1. monoclinic Ba2InGaO5 in Cm, No. 8: DFT-PBEsol harmonic mean of the directional hole effective masses 3.758 m_0, excess enthalpy over a mechanical mixture of C2/m Ba2In2O5 and C2/m Ba2Ga2O5 16.11 meV/atom
2. tetragonal Li2YLuS4 in I-4m2, No. 119: DFT (LDA) harmonic mean of the directional hole effective masses 0.516 m_0, excess enthalpy over a mechanical mixture of I41/amd LiLuS2 and I41/amd LiYS2 2.218 meV/atom
3. monoclinic K3AgAu2As2 in C2/m, No. 12: PBEsol+D3 harmonic mean of the directional hole effective masses 0.269 m_0, excess enthalpy over a mechanical mixture of R-3m K3Au3As2 and R-3m K3Ag3As2 -6.319 meV/atom
4. monoclinic Ga2Al2AsSb3 in Cm, No. 8: DFT-PBEsol harmonic mean of the directional hole effective masses 0.104 m_0, Voigt–Reuss–Hill shear modulus 32.22 GPa, Young's modulus E in the Hill approximation 81.27 GPa, Poisson's ratio (Voigt–Reuss–Hill average) 0.261, estimated Vickers hardness (empirical correlation) 4.865 GPa
5. triclinic Cs4IrS3O in P1, No. 1: DFT-HSE06 (remark: not the ground state; doubtful) harmonic mean of the directional hole effective masses 3.124 m_0
6. monoclinic Au2HgSiSTe2Se in Cm, No. 8: optPBE-vdW harmonic mean of the directional hole effective masses 0.408 m_0
7. Al2Te2ClI in P1: EV93 harmonic mean of the directional hole effective masses 0.771 m_0
8. triclinic Te5S in P1, No. 1: rVV10 (remark: doubtful: the gap is so narrow that the bands may be inverted) harmonic mean of the directional hole effective masses 0.193 m_0
9. SrB2PbS6 in P-1: DFT-PBEsol (remark: doubtful) harmonic mean of the directional hole effective masses 0.599 m_0
10. rhombohedral TiSnPtS6 in R3, No. 146, sheet, 1-layer: r²SCAN+D3(BJ) harmonic mean of the directional hole effective masses 0.512 m_0
11. B6P in R-3m: DFT-r2SCAN (remark: doubtful) harmonic mean of the directional hole effective masses 0.661 m_0
12. cubic Cu3InTiSe4 in P-43m, No. 215: DFT-PBEsol harmonic mean of the directional hole effective masses 3.223 m_0, max. Γ phonon freq. (computed cell) 347.7 1/cm
13. K3Ba6BiSb2O3 in C2/m: DFT-r2SCAN harmonic mean of the directional hole effective masses 0.219 m_0, excess enthalpy over a mechanical mixture of P4/mmm KBa2BiO and P4/mmm KBa2SbO 0.280 meV/atom
14. monoclinic Pb3SnSSe3 in Cm, No. 8: DFT-r2SCAN harmonic mean of the directional hole effective masses 0.168 m_0
15. rhombohedral LaHCl2 in R3m, No. 160: r²SCAN+D3(BJ) (remark: doubtful) harmonic mean of the directional hole effective masses 2.036 m_0
16. monoclinic Hf2ZrS4Se2 in Cm, No. 8, sheet, 1-layer: DFT (LDA) harmonic mean of the directional hole effective masses 0.187 m_0
17. Zn3CdGe4N8 in P1: DFT-r2SCAN harmonic mean of the directional hole effective masses 0.520 m_0, excess enthalpy over a mechanical mixture of Pna21 ZnGeN2 and Pna21 CdGeN2 17.19 meV/atom
18. monoclinic AgNCS in P21/m, No. 11: r²SCAN+D3(BJ) (remark: doubtful) harmonic mean of the directional hole effective masses 0.696 m_0
19. orthorhombic CuInS2 in Pnma, No. 62: DFT-r2SCAN (remark: doubtful) harmonic mean of the directional hole effective masses 0.892 m_0; vs lab value: CuInS2 (roquesite, I-42d): hole mass = 1.3 m_e (Hall effect)
20. SrMoWS6 in C2: DFT-PBEsol (remark: doubtful) harmonic mean of the directional hole effective masses 1.093 m_0
21. tetragonal TaAsO5 in P4/n, No. 85: r²SCAN+D3(BJ) (remark: doubtful) harmonic mean of the directional hole effective masses 3.034 m_0
22. orthorhombic Li3Ta2NbCo3Al3 in Imm2, No. 44: DFT-r2SCAN (remark: doubtful) harmonic mean of the directional hole effective masses 0.436 m_0
23. trigonal ScInCr2O8 in P-3m1, No. 164: DFT-r2SCAN harmonic mean of the directional hole effective masses 1.201 m_0, median photon energy of the optical transitions 4.470 eV
24. rhombohedral YBr3 in R-3, No. 148, sheet, 4 monolayers: r²SCAN+D3(BJ) harmonic mean of the directional hole effective masses 5.727 m_0